First-principles data

Q: What does PET-OMAD-S (machine-learned potential) give for CsI2 (C2/m, No. 12) (+2% biaxial (100) strain at constant perpendicular cell length)?
A: The E_strain is 2.307 meV atom⁻¹ and the ⟨σ∥⟩ (tension positive) is 0.329 GPa.

Q: What does optB88-vdW give for Ga4P2AsSb (P3m1, No. 156) (uniaxially strained by +2% along [1-100])?
A: The E_strain is 2.475 meV atom⁻¹ and the uniaxial stress (+ tensile, − compressive) is 1.776 GPa.

Q: What does EAM (force field) give for NiCu3Ag2 (P-3m1, No. 164) (uniaxially strained by +1% along [0001])?
A: The E_strain is 0.631 meV atom⁻¹ and the uniaxial stress (+ tensile, − compressive) is 1.457 GPa.

Q: What does r2SCAN+rVV10 give for ZrAuGa (F-43m) (+1.5% uniaxial strain along [001])?
A: The E_strain is 1.431 meV atom⁻¹ and the uniaxial stress (+ tensile, − compressive) is 1.514 GPa.

Q: What does MACE-MPA-0 (machine-learned potential) give for cubic magnesium peroxide (uniaxially strained by -1.5% along [001])?
A: The E_strain is 1.037 meV atom⁻¹ and the uniaxial stress (+ tensile, − compressive) is -2.245 GPa.

Q: What does DFT-PBEsol give for silver thiophosphate (Pmn2_1, No. 31) ((001) plane strained biaxially by +1.5%)?
A: The E_strain is 2.365 meV atom⁻¹ and the ⟨σ∥⟩ (tension positive) is 1.253 GPa.

Q: What does DFT-PBEsol give for Ga2Sb (P6_3/mmc, No. 194) (+2.4% strain along [0001], no Poisson relaxation) (remark: doubtful)?
A: The E_strain is 3.277 meV atom⁻¹.

Task: estimate the DFT-PBEsol result for RbPtO6I (P312, No. 149) ((11-20) plane strained biaxially by -1.6%).
Answer: E_strain 2.447 meV atom⁻¹ and ⟨σ∥⟩ (tension positive) -1.497 GPa

Q: What does DFT-r2SCAN give for polar orthorhombic zirconia ((010) plane strained biaxially by -1%)?
A: The E_strain is 2.820 meV atom⁻¹ and the ⟨σ∥⟩ (tension positive) is -4.002 GPa.

Task: estimate the PET-MAD-S 1.6 (machine-learned potential) result for Ti3Sn (Pm-3m, No. 221) (+1% strain along [111], no Poisson relaxation).
Answer: E_strain 0.977 meV atom⁻¹ and uniaxial stress (+ tensile, − compressive) 1.800 GPa

Q: What does vdW-DF3-opt2 give for TlHF2 (R-3m, No. 166) (+1% strain along [0001], no Poisson relaxation)?
A: The E_strain is 0.085 meV atom⁻¹ and the uniaxial stress (+ tensile, − compressive) is 0.336 GPa.

Q: What does DFT-HSE06 give for β-tin (I4_1/amd, No. 141) (uniaxially strained by -3.6% along [100]) (remark: doubtful)?
A: The E_strain is 6.923 meV atom⁻¹.